Simulation summary

Rb3Se2S in P-62m, hexagonal, (10-11) face
functional: r2SCAN
surface formation energy: 0.2 J/m2

La4Sb2Te in I-42d, tetragonal
functional: revTPSS
magnetic moment: 0.0 μ_B/atom

silver orthoborate in R-3c, rhombohedral
functional: DD-RSH-CAM with spin-orbit coupling
calculated VBM–CBM gap: 2.8 eV

Fe4Ni3 in P-1, triclinic
functional: r2SCAN+DMFT at 600 K with a fixed double counting
relative resistivity variation (assumed scattering rate 1/τ → 0.1/τ): 6 %
thermoelectric power factor S²σ of the paramagnetic phase at 600 K from DMFT: 0.0 μW/(cm K²)
κel (DMFT, PM phase, T = 600 K): 18.4 W/(m K)